First-principles data

Br6PbPd (R-3m) by rev-vdW-DF2 -> formation energy -0.69 eV per atom
ZnIn2PbAs4 (I-42m) by HSE -> formation energy -0.24 eV per atom
C3OTi4 (R-3m) by vdW-DF-C09 (remark: doubtful: it includes the strain energy of another functional's geometry) -> formation energy -1.54 eV per atom
Mg2Rh2Sn (P-3m1) by vdW-DF3-opt1 -> formation energy -0.45 eV per atom
Cd5Se4Te (R3m) by GAM -> formation energy -0.50 eV per atom
Al3As4In2Sb (Imm2) by optB88-vdW -> formation energy -0.39 eV per atom
Nb2S2Se4Ti (P3m1) by r2SCAN+D3(BJ) -> formation energy -1.11 eV per atom
TaTiW6 (P4/mmm) by LDA (remark: doubtful: it includes the strain energy of another functional's geometry) -> formation energy -0.09 eV per atom
TaW7 (P4/mmm) by PET-OMat-S (machine-learned potential) -> formation energy -0.05 eV per atom
TiNb2AlC2 (P63/mmc) by MS1 -> formation energy -0.69 eV per atom
C4Ge5Si (R3m) by PET-MAD-S 1.6 (machine-learned potential) (remark: doubtful: it includes the strain energy of another functional's geometry) -> formation energy 0.63 eV per atom
FeMoTa6W4 (Imm2) by GGA-PBEsol -> formation energy -0.11 eV per atom